Simulation summary

low quartz (silicon dioxide), Se_O defect, charge -1, spin 1/2, about C1 symmetry, nucleus: Se with 2 Si at 2.15 to 2.43 Å, part of the defect, 2.43 Å from the atom with the most spin / DD-PBE0 on HSE06 geometries (remark: this charge is never the stable one) / N↑ − N↓ in the atom's Voronoi cell: 0.234 electrons